{"formula": "WPd3", "sg": "I4/mmm", "case": "(1 0 0) facet, 3.8 Å thick layer", "xc": "MACE-MPA-0 (machine-learned potential)", "surface energy per unit area [J/m²]": 1.77}
{"formula": "BaSr3O4", "sg": "Amm2", "xc": "DFT-HSE06", "remark": "doubtful: two programs disagree under PBEsol", "mean atomic volume [Å^3/atom]": 23.8}
{"formula": "PtZn3", "sg": "I4/mmm", "xc": "DFT-PBEsol", "mean density of states in a window of roughly ±0.2 eV centred on EF [states/eV per atom]": 0.229, "⟨vF⟩ [10⁵ m/s]": 9.766}
{"formula": "K2Pd3Te4", "sg": "Fmmm", "case": "(0 0 1) facet, 13.5 Å thick layer", "xc": "DFT-r2SCAN", "E_vac − E_CBM [eV]": 3.07}